WC run on ordered CsTa0.5Nb0.5O3 in Pmm2 finished: calculated band-gap energy = 1.70 eV